(110)-oriented CsCdAlTe3 surface [C2221, no. 20] by r2SCAN+rVV10 => valence band maximum below the vacuum level 5.20 eV
(10-11)-oriented strontium orthovanadate surface [R-3m, no. 166] by r2SCAN meta-GGA => valence band maximum below the vacuum level 4.96 eV
La4Be2Al2O11 [C2], (20-1) surface by r2SCAN meta-GGA => valence band maximum below the vacuum level 4.79 eV
(001)-oriented AgAu2TaTe4 surface [P-42m, no. 111] by r2SCAN+rVV10 => valence band maximum below the vacuum level 4.13 eV
CuAl2PN4 [Pmn21], (110) surface by r2SCAN meta-GGA => valence band maximum below the vacuum level 4.71 eV
(0001)-oriented antimony selenobromide surface [P321, no. 150] by r2SCAN+D4 => valence band maximum below the vacuum level 6.17 eV
(210)-oriented manganese orthovanadate surface [P4332, no. 212] by r2SCAN+U => valence band maximum below the vacuum level 6.57 eV
(101)-oriented ordered K0.5Na0.5LaVO4 surface [P21/m, no. 11] by r2SCAN meta-GGA => valence band maximum below the vacuum level 2.08 eV
(010)-oriented KCuZrSe3 surface [Cmcm, no. 63] by r2SCAN meta-GGA => valence band maximum below the vacuum level 2.06 eV
(0001)-oriented Ta4W2Re2O23 surface [R32, no. 155] by r2SCAN+rVV10 => valence band maximum below the vacuum level 9.20 eV
(010)-oriented LiSr10Au3O15 surface [Cm, no. 8] by r2SCAN+rVV10 => valence band maximum below the vacuum level 3.63 eV
(0001)-oriented lead(II) bromide surface [P-3m1, no. 164] by r2SCAN+rVV10 => valence band maximum below the vacuum level 7.13 eV